First-principles data

At the r2SCAN+rVV10 level, triclinic C6H5ClN2O2 (P-1, triclinic) shows an electrons per atom (filled shells, C 2p) of 2.6, a band centre from the valence band top (filled shells, C 2p) of -5.15 eV, an electrons per atom (filled shells, H 1s) of 0.6, a band centre from the valence band top (filled shells, H 1s) of -6.66 eV, an electrons per atom (filled shells, O 2p) of 4.4 and a band centre from the valence band top (filled shells, O 2p) of -3.71 eV.
According to r2SCAN, monoclinic W2O3(PO4)2 (P21/m, monoclinic) has a mean Bader basin volume (W) of 9.0 Å³, a mean Bader basin volume (P) of 2.7 Å³ and a mean Bader basin volume (O) of 15.4 Å³.
According to r2SCAN, trigonal magnesium scandium selenide MgScSe2 (P-3m1, trigonal) has a volume of 20 Å³/atom.
According to r2SCAN+U, MgMnGeO4 (Imma) has a field gradient Vzz (Mg) of -0.97 ×10²¹ V/m², a field gradient's asymmetry (Mg) of 0.11, a quadrupole coupling size (Mg) of 4.68 MHz, a highest NQR line (Mg) of 1.40 MHz, a field gradient Vzz (Mn) of 5.44 ×10²¹ V/m² and a field gradient's asymmetry (Mn) of 0.25.
At the r2SCAN level, hexagonal Er-Pd-Sn compound ErPdSn (P-62m, hexagonal) shows an electrons per atom (filled shells, Sn 5p) of 2.9 and a band centre from the Fermi level (filled shells, Sn 5p) of -2.91 eV.
According to r2SCAN, tetragonal barium palladium tin sulfide BaPd2SnS4 (I-42m, tetragonal) has a states at Fermi level with spin-orbit coupling of 0.22 per eV per atom.
According to r2SCAN, rhombohedral Y-Mn-Rh compound Y2MnRh3 (R-3m, rhombohedral) has a shear modulus of 49.0 GPa, a Young's modulus of 131 GPa, a Poisson ratio of 0.34, a density of 8.42 g/cm³, a hydrostatic bulk modulus of 132 GPa and a universal anisotropy index of 0.86.
At the r2SCAN+U level, tetragonal FeSb2O6 (P42/mnm, tetragonal) shows a bulk modulus of 197 GPa.
At the r2SCAN level, monoclinic rubidium lanthanum actinium selenide Rb3La2AcSe6 (C2/m, monoclinic) shows a r2SCAN gap without the coupling of 2.70 eV.
At the r2SCAN level, rhombohedral indium titanium sulfide InTi4S8 (R-3m, rhombohedral) shows a plasma frequency of 1.96 eV, a rms Fermi velocity of 3.10 ×10⁵ m/s, a resistivity times mean free path of 41.3 ×10⁻¹⁶ Ω m², a lowest plasma frequency of 0.99 eV, a highest plasma frequency of 2.29 eV and a resistivity times mean free path along best axis of 30.5 ×10⁻¹⁶ Ω m².
According to r2SCAN, monoclinic calcium tin vanadium oxide CaSnV2O8 (C2/m, monoclinic) has an electron density of states mass of 5.6 m_e, an effective density of conduction states at 300 K of 3.3e+20 per cm³, a distance to the next conduction band of 0.41 eV, a hole mass of 2.2 m_e, a hole density of states mass of 2.6 m_e and an effective density of valence states at 300 K of 1e+20 per cm³.
According to HSE06, CaCuF4 (I41/a) has a theoretical least direct gap of 5.29 eV.
At the r2SCAN level, monoclinic Ag5SbSe5 (C2/m, monoclinic) shows a permittivity at 633 nm (ε1) of 6.9 and a permittivity at 633 nm (ε2) of 9.0.
At the r2SCAN level, monoclinic Sc2Mo2Ge2C (C2/m, monoclinic) shows a field gradient Vzz (C) of -3.02 ×10²¹ V/m² and a field gradient's asymmetry (C) of 0.36.
At the r2SCAN level, CsHgAsO4 (P-1) shows an electron effective mass of 0.60 m_e.
According to r2SCAN+U, orthorhombic copper magnesium zinc oxide CuMg14ZnO16 (Pmmm, orthorhombic) has a mean Bader charge (Cu) of 1.16 e, a mean Bader charge (Mg) of 1.74 e, a mean Bader charge (Zn) of 1.30 e and a mean Bader charge (O) of -1.68 e.
According to r2SCAN, CaNi2In9 (P6/mmm) has a volume of 23 Å³/atom.
According to r2SCAN, orthorhombic Ca-Ir-Zn compound CaIrZn3 (Cmcm, orthorhombic) has a formation energy of -0.3 eV/atom.
At the HSE06 level, Hf2Rh5Sb (Pbam) shows a theoretical band gap with spin-orbit coupling of 0.00 eV.
At the r2SCAN level, monoclinic Hf-Rh-Ir compound Hf4Rh5Ir (C2/m, monoclinic) shows a mean Bader basin volume (Hf) of 12.4 Å³, a mean Bader basin volume (Rh) of 18.6 Å³ and a mean Bader basin volume (Ir) of 21.1 Å³.
At the r2SCAN level, triclinic thallium mercury indium fluoride TlHg2InF8 (P-1, triclinic) shows a mean Bader charge (Tl) of 0.94 e, a mean Bader charge (Hg) of 1.33 e, a mean Bader charge (In) of 2.19 e and a mean Bader charge (F) of -0.72 e.
At the r2SCAN+rVV10 shifted to the HSE06 gap level, triclinic C13H10BrClN2PdS (P-1, triclinic) shows a refractive index at long wavelengths of 2.11, an electronic permittivity of 4.47, a refractive index at 589 nm of 2.43, a birefringence at long wavelengths of 0.818, a birefringence at 589 nm of 1.342 and an onset of direct absorption at 1 per μm of 2.33 eV.
At the r2SCAN level, tetragonal Y-Ru-Pt compound Y2RuPt (P4/mmm, tetragonal) shows a bulk modulus of 122 GPa.
According to r2SCAN, Y3MgCu2AgIn2 (Amm2) has a plasma frequency of 3.64 eV, a rms Fermi velocity of 4.13 ×10⁵ m/s, a resistivity times mean free path of 16.7 ×10⁻¹⁶ Ω m², a lowest plasma frequency of 2.68 eV, a highest plasma frequency of 5.04 eV and a resistivity times mean free path along best axis of 9.22 ×10⁻¹⁶ Ω m².